Computed values

formula	case	theory	remark	result
silanol-terminated SiO2 (α-cristobalite, (101) face) with 4.9 single ≡Si–OH sites per nm²	O atom (in C2F3O2; bonded to C; accepting an H bond from O) of the adsorbed product of the step OH* + CF3COOH → O2CCF3* + H2O, at a coverage of 0.61/nm²	r2SCAN ΔSCF on r2SCAN+rVV10 geometries	its lab check passed, but had no case like this; the product may have lower forms	O 1s XPS peak position on a binding-energy scale zeroed at the adsorbate-free surface's vacuum level and calibrated with one measured line 538.63 eV; O 1s core-level shift with respect to the substrate line 0.66 eV; initial-state term of ΔEB(O 1s) relative to the substrate line 0.52 eV; core-hole screening contribution to the O 1s BE shift relative to the substrate signal 0.14 eV
amorphous Al2O3 with 7.2 OH per nm²	surface O atom (bonded to H and 2 Al; donating an H bond to O; 2.5 Å below the adsorbate-free surface's top heavy atom) beside intact adsorbed SiHCl3, coverage 0.90 per nm²	PBEsol ΔSCF on r2SCAN+rVV10 geometries	its lab check passed, but had no case like this; one small patch, and a learned potential made the glass; the surface is metastable, as it has a lower form; at best metastable, as a reacted form is lower; a bond of the surface opens	O 1s XPS peak position on a binding-energy scale zeroed at the adsorbate-free surface's vacuum level and calibrated with one measured line 537.83 eV; O 1s core-level shift with respect to the substrate line 1.79 eV
bare m-HfO2(-111) surface	surface O atom (bonded to 3 Hf, and to Hf of the adsorbate; 0.4 Å below the adsorbate-free surface's top heavy atom) beside intact adsorbed HfCl4, at a coverage of 0.76/nm²	HSE06 ΔSCF on r2SCAN+rVV10 geometries	its lab check passed, but had no case like this; partly dissociated, with a bond stretched by over 18%	O 1s XPS peak position on a binding-energy scale zeroed at the adsorbate-free surface's vacuum level and calibrated with one measured line 535.71 eV; O 1s core-level shift with respect to the substrate line 0.22 eV